DFT results

r²SCAN predicts that Mg5Rh6W (space group Immm) has a L* value of 80, a colour parameter a* of 0.00, a color parameter b* of 0.00 and a chroma C* of 0.00. r²SCAN gives Ba2RhZn2 (space group C2/m) a L* value of 79, a colour parameter a* of -1, a color parameter b* of -1 and a chroma C* of 1. r²SCAN gives CoMoP2 (space group P63/mmc) a L* value of 73, a colour parameter a* of 7, a color parameter b* of -4 and a chroma C* of 8. r²SCAN predicts that Ca2P3PdZn2 (space group P63/mmc) has a L* value of 62, a colour parameter a* of 5, a color parameter b* of -5 and a chroma C* of 8. r²SCAN predicts that P2TiV (space group P-3m1) has a L* value of 74, a colour parameter a* of -1, a color parameter b* of 4 and a chroma C* of 4. r²SCAN gives Sc4Pt3 (space group R-3m) a L* value of 76, a colour parameter a* of -1, a color parameter b* of 23 and a chroma C* of 23. r²SCAN predicts that AsSc6Sn2 (space group P-62m) has a L* value of 73, a colour parameter a* of 1, a color parameter b* of 5 and a chroma C* of 5. r²SCAN gives ScZrAu (space group Pnma) a L* value of 75, a colour parameter a* of 1, a color parameter b* of 0.00 and a chroma C* of 1. r²SCAN gives NbAuGa2 (space group P4/mmm) a L* value of 74, a colour parameter a* of 0.00, a color parameter b* of 0.00 and a chroma C* of 0.00. r²SCAN gives HfPd8 (space group I4/mmm) a L* value of 79, a colour parameter a* of 0.00, a color parameter b* of 3 and a chroma C* of 3. r²SCAN gives CoHf2P (space group P21/m) a L* value of 73, a colour parameter a* of 2, a color parameter b* of 1 and a chroma C* of 2. r2SCAN+rVV10 gives Bi3Sr (space group C2/m) a L* value of 81, a colour parameter a* of 0.00, a color parameter b* of 0.00 and a chroma C* of 0.00. r²SCAN predicts that CsNb6S8 (space group P-3) has a L* value of 71, a colour parameter a* of -5, a color parameter b* of 1 and a chroma C* of 5. r2SCAN+rVV10 predicts that Ag3Bi3InSe8 (space group R-3m) has a L* value of 77, a colour parameter a* of -3, a color parameter b* of -2 and a chroma C* of 4. r²SCAN predicts that AlLa2Pd3Sn4 (space group P-4m2) has a L* value of 77, a colour parameter a* of 1, a color parameter b* of 2 and a chroma C* of 2. r²SCAN predicts that Ga6Hf4Ir7 (space group Im-3m) has a L* value of 79, a colour parameter a* of 1, a color parameter b* of -3 and a chroma C* of 3. r²SCAN predicts that AgCZr3 (space group Cmcm) has a L* value of 74, a colour parameter a* of 6, a color parameter b* of 9 and a chroma C* of 11. r²SCAN predicts that MoAl3 (space group Immm) has a L* value of 77, a colour parameter a* of -1, a color parameter b* of -1 and a chroma C* of 1. r²SCAN predicts that Ba6PtAu5 (space group Cmmm) has a L* value of 62, a colour parameter a* of -2, a color parameter b* of -3 and a chroma C* of 4. r²SCAN gives Au3Mg2SnSr3 (space group Amm2) a L* value of 80, a colour parameter a* of 2, a color parameter b* of 7 and a chroma C* of 7. r²SCAN predicts that ZrNi5Al4 (space group P4/mmm) has a L* value of 71, a colour parameter a* of 4, a color parameter b* of -2 and a chroma C* of 4. r²SCAN gives Ca2Au5Ga3 (space group P-4m2) a L* value of 82, a colour parameter a* of -6, a color parameter b* of 5 and a chroma C* of 8. r²SCAN predicts that As3La2Rh4Zn (space group P-4m2) has a L* value of 74, a colour parameter a* of 4, a color parameter b* of -1 and a chroma C* of 4. r²SCAN gives AgBa2In (space group P4/mmm) a L* value of 72, a colour parameter a* of 5, a color parameter b* of -8 and a chroma C* of 9. r²SCAN gives AgAs2PdSr (space group P4/nmm) a L* value of 67, a colour parameter a* of 15, a color parameter b* of 13 and a chroma C* of 20. r²SCAN predicts that PdPtRh (space group P3m1) has a L* value of 90, a colour parameter a* of 0.00, a color parameter b* of 4 and a chroma C* of 4. r²SCAN predicts that Ge2IrZr2 (space group P4/mbm) has a L* value of 75, a colour parameter a* of -1, a color parameter b* of 2 and a chroma C* of 2. r2SCAN+rVV10 predicts that As2NaSn2 (space group R-3m) has a L* value of 71, a colour parameter a* of -2, a color parameter b* of 0.00 and a chroma C* of 2. r²SCAN gives BiIn5 (space group C2/m) a L* value of 93, a colour parameter a* of 0.00, a color parameter b* of -1 and a chroma C* of 1. r²SCAN predicts that Hf4CTe5 (space group C2/m) has a L* value of 67, a colour parameter a* of -2, a color parameter b* of 2 and a chroma C* of 3. r²SCAN predicts that VNi2Pt (space group I4/mmm) has a L* value of 86, a colour parameter a* of 1, a color parameter b* of -3 and a chroma C* of 3. r²SCAN predicts that In3La4Zn (space group P4/mmm) has a L* value of 83, a colour parameter a* of -5, a color parameter b* of 3 and a chroma C* of 6.